First-principles data

HSE06 ΔSCF on r2SCAN geometries predicts that an O atom (neighbours In at 2.05 Å (which has 5 O), In at 2.09 Å (6 O), In at 2.29 Å (4 O); 2.26 Å from the defect) at an O vacancy with one H 3.4 Å away (charge -1; as H on metal; the missing O was bonded to 3 In and 1 Zn; the metals nearest to the vacant site are Ga at 1.6 Å, In at 1.7 Å, In at 2.4 Å, Zn at 3.0 Å and In at 3.6 Å) in a-InGaZnO (In:Ga:Zn = 2:1:1) (remark: not checked against measurements; a learned potential made the glass; metals trap two of the electrons, and in HSE06 such forms are almost never as stable as charge +1; without the cell's charged background, about 0.2 eV higher per unit of positive charge) has an O 1s chemical shift in binding energy, referenced to the average of all O sites in the defect-free film of -1.02 eV. collision theory for hard spheres 5 Å across gives the gas-phase abstraction Mo((CH3)3CN)2(N(CH3)2)2 + OH → Mo((CH3)3CN)2(CH3NCH2)(N(CH3)2) + H2O (remark: not checked against measurements; no saddle was found, and the real rate may be far lower) a decadic logarithm of an upper limit on the reaction rate constant in cm³ per molecule per second at 100 °C in the high-pressure limit of -9.3, a decadic logarithm of an upper limit on the reaction rate constant in cm³ per molecule per second at 200 °C in the high-pressure limit of -9.2, a decadic logarithm of an upper limit on the reaction rate constant in cm³ per molecule per second at 300 °C in the high-pressure limit of -9.2 and a decadic logarithm of an upper limit on the reaction rate constant in cm³ per molecule per second at 400 °C in the high-pressure limit of -9.1. HSE06 on r2SCAN+rVV10 geometries gives wurtzite AlN alloyed with Mg and Si at 16.7% and 16.7% of the cation sites, respectively ((0001) film with εxx = εyy = +1% in the film plane, one Al32Mg8Si8N48 SQS supercell, all dipoles reversed together via the layered hexagonal structure) a theoretical energy gap (at the transition state) of 4.28 eV. optB88-vdW//rev-vdW-DF2 predicts that AlH(EtCp) adsorbed on Al-terminated Ni2Al3(10-11) (remark: the same calculation in rev-vdW-DF2 missed its lab check) has a formation energy with Al(s), CH4(g) and H2(g) as reference states of 5.57 eV. r²SCAN predicts that an O atom (bonded to 3 Ga; 3.67 Å from the defect) at an O vacancy holding one H (charge +1; as H on metal; the missing O was bonded to 1 In and 3 Ga; nearest metals Ga at 1.9 Å, Ga at 1.9 Å, Ga at 2.2 Å, In at 2.3 Å and Ga at 3.4 Å) in amorphous InGaO_x (In/Ga = 1/2) (remark: such values missed their lab check; a learned potential made the glass) has a ¹⁷O NMR quadrupolar coupling parameter C_Q of 4.44 MHz and an electric field gradient asymmetry parameter of 0.57. rev-vdW-DF2 predicts that the conversion of Rh(CH2CHCH2)(CO)2(g) + 8 H2O(g) into elemental Rh(s) + 5 CO2(g) + 21/2 H2(g) (remark: this method missed its lab check, putting depositions too far uphill) has a reaction energy without zero-point or thermal corrections of 2.24 eV, a reaction free energy ΔG(T = 200 °C, pi = 1 bar for each gas) of -2.56 eV, a reaction free energy ΔG(T = 300 °C, pi = 1 bar for each gas) of -3.19 eV and a reaction free energy ΔG(T = 400 °C, pi = 1 bar for each gas) of -3.84 eV. HSE predicts that a substitutional N impurity at the P site complexed with an In vacancy in InP (charge -2, spin 1/2, about Cs symmetry, nucleus: In with 4 P at 2.55 to 2.58 Å, 2.56 Å from the atom with the most spin, mean of 2 alike) (remark: the isotropic part lacks core polarization) has a principal ¹¹⁵In hyperfine coupling constant of smallest magnitude of -86.6 MHz, a principal ¹¹⁵In hyperfine coupling constant of intermediate magnitude of -90.2 MHz and a ¹¹⁵In hyperfine A-tensor eigenvalue with the largest absolute value of -95.7 MHz. PBEsol on r2SCAN geometries predicts that a single Fe impurity atom in fluorosilicate glass (FSG) (SiOF) with 7% F (charge state q = +1, electron chemical potential at midgap, average over the cells' most stable sites) (remark: not checked against measurements; the glass is a bond-switching model) has a heat of solution relative to bulk Fe of 3.81 eV and a formation energy with μ_Fe set to the energy of an isolated Fe atom of -1.85 eV. r²SCAN predicts that a substitutional C impurity at the O site complexed with a substitutional Si impurity at the Ga site in monoclinic Ga2O3 (charge 0, at a 3-fold site of O and a 4-fold site of Ga, C1 symmetry, atom: the defect's Si, with 3 O and 1 C as neighbours) has a maximum eigenvalue of the atom's 3×3 on-site Hessian block (all other atoms frozen) of 41.6 eV/Å², an intermediate principal value of the onsite force-constant tensor Φii (all other atoms clamped) of 35.3 eV/Å² and a lowest eigenvalue of the single-atom Hessian (all other atoms frozen) of 33.4 eV/Å². PBEsol on HSE06 geometries gives a substitutional Ir impurity at the Ti site in rutile TiO2 (charge 0, spin 1/2, about C2h symmetry, nucleus: Ir with 6 O at 1.96 to 2.02 Å, part of the defect and with the most spin) (remark: transition-metal guests' couplings missed their lab check; the orbital term is left out, and may be large; the isotropic part lacks core polarization) an anisotropic ¹⁹³Ir hyperfine constant b (A∥ = a + 2b) of -17.9 MHz. LAK on r2SCAN geometries gives an In atom (bonded to 5 O at 2.09 to 2.13 Å) in amorphous InZnO_x (In/Zn = 1/2) (quenched, defect-free, sample ID 3) (remark: such values missed their lab check, which had only other elements; a learned potential made the glass) a ¹¹⁵In NQCC (C_Q) of 263 MHz. RPBE gives N diffusion along the Rh(111)/Si-terminated 3C-SiC(111) coincidence interface (commensurate 4:3 interface supercell, rotated 30°, SiC strained 0.7%/0.7%) (remark: the same calculation in r2SCAN missed its lab check; an idealized interface) a N_i migration barrier, [-101] direction of 1.58 eV and a N_i migration barrier, [1-21] direction of 1.58 eV. RPBE gives a single Ru adatom at an A step (with a square microfacet) of Mg(0001) (remark: the same calculation in r2SCAN+rVV10 missed its lab check on metal adatoms; the adatom is metastable, as it's lower once it enters or rearranges the surface) an E_ads(step foot) relative to the gas-phase atom (negative = exothermic) of -4.295 eV. B2GP-PLYP-D3(BJ)//ωB97X-D3(BJ) gives the gas-phase dissociative ionization e⁻ + Cr(CO)5(NCMe) → Cr(CO)5 + MeCN⁺ + 2 e⁻ (NCMe: acetonitrile) (remark: not checked against measurements) a 0 K thermochemical threshold energy of 13.62 eV. r2SCAN+rVV10 predicts that the reaction Sr(OiPr)2* → Sr vacancy + Sr(OiPr)2(g) at a top Sr atom (originally bonded to 7 F) on SrF2(111) (1.29 nm² cell) (remark: not checked against measurements) has a desorption energy (E_des) of the etch product of 6.78 eV. HSE06 on r2SCAN geometries predicts that a Ga atom (bonded to 5 O; 3.71 Å from the defect) at interstitial H (charge -1; as H on metal; nearest metals Ga at 1.6 Å, In at 1.9 Å, Ga at 2.9 Å, In at 3.3 Å and Ga at 3.4 Å) in amorphous In-Ga-Zn oxide (In:Ga:Zn = 2:3:1) (remark: such values missed their lab check; a learned potential made the glass; usually not the lowest form at this charge; includes a lasting rearrangement of the glass) has a ⁷¹Ga QCC (C_Q) of -10.9 MHz.